DFT results

rev-vdW-DF2//r²SCAN+rVV10 predicts that ZrCl₄ on clean β-Ga₂O₃(010) (coverage 0.73 per nm², reacted: split into ZrCl3 (on Ga and O) and Cl (on Ga), 1 Zr-Cl bond opened) (remark: not checked against measurements; the surface is metastable, as it has a lower form; other products may be lower) has an E_ads for reactive adsorption from the gas phase (negative if exothermic) of -3.90 eV.

DFT (r2SCAN) predicts that a Ga atom (neighbours O at 1.83, 1.91, 1.99, 2.02 and 2.11 Å; nearest metal Ga at 2.98 Å; 2.09 Å from the defect) at an O vacancy (charge +1; the missing O was bonded to 1 In and 3 Ga; nearest metals In at 2.0 Å, Ga at 2.1 Å, Ga at 2.2 Å, Ga at 2.4 Å and Ga at 3.1 Å) in amorphous In-Ga oxide (In:Ga = 1:2) (remark: a learned potential made the glass; this form is never the stable one in HSE06) has a N_s↑ − N_s↓ in the atom's PAW sphere of 0.010 electrons, an atomic p spin population (PAW sphere) of 0.009 electrons and a d contribution to the atomic spin moment inside the PAW sphere of 0.002 electrons.

rev-vdW-DF2 predicts that adsorbed Nb(CH₃O)₄ on Si-terminated NbSi₂(10-12) (remark: some starts fell apart, so it may be short-lived) has a sum of net atomic Bader charges over the adsorbate of -1.11 e, a ΔWF on adsorption, 1.53 nm² per adsorbate of -0.86 eV and a highest harmonic wavenumber of the adsorbate of 3041 cm-1.

HISS + transition-state theory with r²SCAN prefactors predicts that interstitial H in amorphous In-Zn-O with an In/Zn atomic ratio of 1/3 (average over sites) (remark: a learned potential made the glass; not checked against measurements; in r2SCAN it would probably ionise first at some sites; a larger cell would probably lower r2SCAN's barrier at some sites) has a lg(k/s⁻¹) for the lowest-barrier H jump from metal to metal at 100 °C in charge state -1 of 3.1, a lg(k/s⁻¹) for the lowest-barrier H jump from metal to metal at 250 °C in charge state -1 of 5.9 and a lg(k/s⁻¹) for the lowest-barrier H jump from metal to metal at 400 °C in charge state -1 of 7.5.

DFT (PBEsol) gives calcium-doped tetragonal Hf₀.₅Zr₀.₅O₂ (space group P42/nmc) with Ca on 6.25% of its cation sites and compensating vacancies on 3.12% of its O sites (on a (111) polar-phase template at 0% epitaxial strain, in its own energetically favored orientation, one Hf₁₅Zr₁₅Ca₂O₆₂ quasirandom configuration) (remark: the same calculation in r2SCAN+rVV10 missed its lab check; the tetragonal cell is distorted, and is tetragonal only on average) an average clamped static dielectric constant of 37.2, a clamped out-of-plane static dielectric constant, with the fourfold axis tilted about 55° from the normal of 31.9, a lowest principal static dielectric constant at constant strain of 28.4, an intermediate principal static dielectric constant at constant strain of 33.1 and a largest principal static dielectric constant at fixed strain of 50.2.

r²SCAN+rVV10 in VASP predicts that acetic acid adsorbed on bare TiN(111), ending in Ti (coverage 1.08 per nm², intact) (remark: this method missed its lab check; the slab's magnetism is unchecked; the slab's magnetism is probably much exaggerated; at best metastable, as a reacted form is lower in r2SCAN+rVV10) has an adsorption energy (negative if bound) of -3.18 eV.

LC-ωPBE-D3(BJ)/SMD//B3LYP-D4 gives HF₂⁻-induced rupture of the Si–C bond of Si(OH)₂F-CH₂SiH₃ (a molecular model of SiC or SiCO) in aqueous media (3 additional explicit waters, etchant concentration 1 mol/L, associative mechanism, alternative to the lowest-energy path located) (remark: this method missed its lab check) a Δ‡G at 25 °C (greatest increase from the reactants or any preceding local minimum) of 147.8 kJ mol⁻¹.

TASK gives V_O defect in the interface region of Si₄O₅N₂ on Si(001) (2.8 Å from interface 1 in a-Si₄O₅N₂, coordinated by 2 Si) (remark: one site in one model; one charge is only metastable; the same calculation in HSE06 missed its lab check) a defect level (+2/+1) above E_V of silicon of -0.71 eV.

r²SCAN + Kubo-Greenwood on PBEsol geometries gives randomly placed Si atoms on Ti sites in TiSi2 [Fddd] (6.2 per 100 lattice sites, or 19% of the Ti sites, atoms at rest, averaged over directions) (remark: not checked against measurements; many defects may have changed form on relaxing) a ρ_res of 102 uOhm cm and a residual resistivity per unit defect concentration of 16 μΩ cm per % of sites.

rev-vdW-DF2 gives an ordered monolayer of the phosphonic acid C11H25O3P (R-PO(OH)2 → RPO3H* + ½ H2, R = undecyl) on bare W(110) (3.54 molecules per nm², 1 per cell) a number of gauche defects in the chains of 0 per cell, a mean count of surface attachment bonds of 2 per molecule and a mean d(O_mol–W_surf) of 2.14 Å.

scalar-relativistic MP2 predicts that an isolated system of one neutral fluorine atom and one neutral indium atom (pair energy minus the sum of the isolated-atom energies, lowest state found) (remark: not checked against measurements) has an interatomic potential energy U(r) at r = 0.5 Å of 885.5 eV, an interatomic potential energy U(r) at r = 0.6 Å of 494.0 eV, an interatomic potential energy U(r) at r = 0.7 Å of 290.1 eV, an interatomic potential energy U(r) at r = 0.8 Å of 177.4 eV, an interatomic potential energy U(r) at r = 0.9 Å of 111.6 eV and an interatomic potential energy U(r) at r = 1 Å of 70.59 eV.

DFT (r2SCAN) gives H at an interstitial site in amorphous InGaZnO₄ formed by cooling at 3 K/ps (averaged over O sites with 1 In + 2 Ga neighbours) (remark: a learned potential made the glass; not checked against measurements) an energy relative to the average O site, charge +1 of 0.08 eV.

B2GP-PLYP-D3(BJ)//ωB97X-D3(BJ) gives gaseous IrOCl4 (name: tetrachlorooxoiridium) (remark: not checked against measurements; lacks the spin-orbit correction) an ionization energy without geometry relaxation of 10.61 eV.

PBE0-D3(BJ) on r²SCAN+rVV10 geometries gives the reaction Si-F + NH3 → Si-NH2 + HF of one molecule with one Si-F bond in fluorinated silica glass (SiOF) at 7 at.% F (simulated as Si₃₆F₈O₆₈) (at one typical bond of length 1.58 Å, where the Si under attack is bound to F at 1.58 Å and three O at 1.60, 1.62 and 1.62 Å, and the departing F to 1 Si) (remark: barely checked against measurements; the glass is a bond-switching model; probably about 0.2 eV too low, to judge by coupled cluster on molecules) a transition state energy E_TS (referenced to the free gas and pristine glass) of 0.95 eV and a barrier to reaction from the molecule's energetically most favourable state beside the bond of 1.35 eV.

r²SCAN + T-matrix and Boltzmann transport predicts that As on the O site in cubic diindium trioxide (1×10²⁰ cm⁻³ defects in the +1 charge state, As displaced from the lattice site on relaxation, without phonon–carrier scattering) (remark: this method missed its lab check on dopants that give free carriers) has a κ_L (300 K, defect mass perturbation only) of 13.1 W m⁻¹ K⁻¹.

ωB97M-V/C-PCM//B3LYP-D4 predicts that the aqueous cleavage of the Si-N bond of Si(NH2)2-NH in the ring Si(NH2)2NH(SiH2NH) (a cluster model of silicon nitride) by F⁻ (extra explicit waters: 3, etchant: 1 M, mechanism: associative) (remark: this method missed its lab check; in ωB97M-V/SMD it lies below a neighboring minimum, so is no barrier from that side) has a ΔG(isolated reactants → TS3) at 25 °C with Si-N bond breaking and H transfer in TS3 of 23.4 kJ mol⁻¹.

detailed balance with unit sticking on r²SCAN+rVV10//rev-vdW-DF2 gives CH₂CCH₂/Ru(10-11) (remark: the same calculation in rev-vdW-DF2 missed its lab check on binding energies) a log10 of the thermal desorption rate constant k_des in s⁻¹ at 200 °C of -17.3, a log10 of the thermal desorption rate constant k_des in s⁻¹ at 300 °C of -11.1 and a log10 of the thermal desorption rate constant k_des in s⁻¹ at 400 °C of -6.9.

RPBE predicts that Al8Mo3 [C2/m] (remark: not checked against measurements; it has a gap in HSE06, so may be no metal) has an areal ballistic conductance for transport normal to the (001) plane of 0.0176 ×10¹⁵ S/m², an areal ballistic conductance for transport normal to the (100) plane of 0.0205 ×10¹⁵ S/m², an areal ballistic conductance for transport normal to the (010) plane of 0.0136 ×10¹⁵ S/m², an areal ballistic conductance for transport normal to the (110) plane of 0.0147 ×10¹⁵ S/m², an areal ballistic conductance for transport normal to the (101) plane of 0.0199 ×10¹⁵ S/m² and an areal ballistic conductance for transport normal to the (011) plane of 0.0142 ×10¹⁵ S/m².

a collision-limit estimate on ωB97M-V//PBE0-D3(BJ) gives the gas-phase reaction ZrCl3Br → ZrCl2Br + Cl (remark: not checked against measurements) a maximum possible log10 k∞ at 200 °C, k∞ in s⁻¹ of -34.8, a maximum possible log10 k∞ at 300 °C, k∞ in s⁻¹ of -25.8 and a maximum possible log10 k∞ at 400 °C, k∞ in s⁻¹ of -19.4.

Experiment gives Ni2Si (Pnma) a work function of 4.94 eV. r²SCAN+rVV10//rev-vdW-DF2 gives the dinickel silicide (012) surface [Pnma, No. 62] (outer planes as cut: Ni/Ni/Si/Si at depths of 0.0/0.1/0.3/0.5 Å, axes: 5.0 × 3.7 × 7.0 Å) (remark: not checked against measurements) a WF of 4.89 eV.

DFT (PBEsol) predicts that TiO₂ (rutile) ((100) film strained 50% of the way to the lattice of RuO2, space group Pnn2) (remark: not checked against measurements) has a calculated E_g of 1.96 eV.

RPBE//rev-vdW-DF2 predicts that the surface reaction Al(N(CH₃)₂)_ads → Al_ads + N(CH₃)₂_ads on Al/Ir-terminated IrAl(110) has a transition-state energy relative to the adsorbed reactant of 1.90 eV.

optB88-vdW//rev-vdW-DF2 predicts that the reaction Al(N(CH3)2)2(dmap)* → Al(N(CH3)2)2* + dmap* on Al/Ni-terminated NiAl(110) (dmap: 1-dimethylamino-2-propoxide) (remark: the same calculation in rev-vdW-DF2 missed its lab check) has a transition-state energy relative to the adsorbed reactant of 1.19 eV and an energy of the activated complex relative to the reactant in the gas phase of -1.48 eV.

r²SCAN+rVV10 predicts that HNMe2 adsorbed on Si0.5Ge0.5(100)-(2×1), with one H on each dimer atom (not dissociated, surface concentration 0.82E14 cm-2) (remark: not checked against measurements; one random arrangement of the alloy) has an adsorption energy (negative if bound) of -0.33 eV.

RPBE on rescaled r²SCAN geometries predicts that an added hydrogen atom in amorphous TaN (zero-point energy omitted, average of the model structures) (remark: not checked against measurements; for H in metallic glasses such barriers are mostly above the measured ones; a learned potential made the glass) has a per-atom permeation barrier relative to gaseous H₂ of 1.05 eV and an E_a,diff of 1.22 eV.

transition-state theory on rev-vdW-DF2//r²SCAN+rVV10 predicts that the reaction [C6H5O]* + MoO2Cl2 → Cl* + [C6H5O]MoO2Cl at a full inhibitor layer of phenol (bound by phenol → C6H5O* + H*; 1.7 per nm²), less one molecule per cell, on a-Si₃N₄ with 4.3 NH₂/nm² and 4.3 NH/nm² (lateral cell area 1.16 nm², under 10 Pa of gas) (remark: not checked against measurements; its edge-sharing tetrahedra may be unusually reactive; one patch of a glass that a learned potential made; the slab has a lower form; with estimated vibrations) has a log10 k_fwd (k_fwd in s⁻¹, adsorbed reactant) at 400 °C of -1.5.

r²SCAN+rVV10 predicts that wurtzite ZnO with 25% Li and 25% Al on the cation sublattice (no applied stress, one SQS realization with cell contents Zn₂₄Li₁₂Al₁₂O₄₈) has a volume/cation of 21.71 Å3, a lattice constant ratio (c/a) of 1.594 and an internal parameter u averaged over the cell of 0.3804.

harmonic transition-state theory on rev-vdW-DF2 predicts that dissociation of adsorbed SiClF into SiCl* and F* on Si-terminated t-MoSi₂(112) (tetragonal) (remark: this method missed its lab check on barriers; the saddle has no imaginary mode on a rigid slab; the surface itself rearranges) has a log10 of the forward rate constant in s⁻¹ at 200 °C of 5.3, a log10 of the forward rate constant in s⁻¹ at 300 °C of 6.5 and a log10 of the forward rate constant in s⁻¹ at 400 °C of 7.4.

r²SCAN+rVV10 predicts that AlCl₃ adsorbed on the clean α-Al₂O₃(1-102) surface (not dissociated, surface concentration 0.82E14 cm-2) has a minimum Cl-Al distance between adsorbate Cl and surface Al of 2.37 Å, a minimum Al-O distance between adsorbate Al and surface O of 1.84 Å and a maximum change in Al–Cl bond length upon adsorption of 0.218 Å.

optB88-vdW//rev-vdW-DF2 predicts that the surface reaction SiH₂Cl* → SiH₂* + Cl* on the Si-terminated IrSi(011) surface (axes b < a < c) (remark: not checked against measurements) has an energy change of the surface reaction, each species adsorbed on its own of -0.31 eV.

ωB97X-D3(BJ) gives gaseous Zn(NCO)⁺ (singlet, cation of: (isocyanato)zinc) a vibrational zero-point energy of 0.353 eV.

DFT (LDA) predicts that magnesium-doped tetragonal HfO₂ (space group P42/nmc) with Mg on 3.12% of its cation sites and compensating vacancies on 1.56% of its O sites (on a (001) polar-phase template at -3% epitaxial strain, in its own energetically favored orientation, one Hf₃₁MgO₆₃ quasirandom configuration) (remark: not checked against measurements; the tetragonal cell is distorted, and is tetragonal only on average) has an ε_∞ (mean) of 5.11.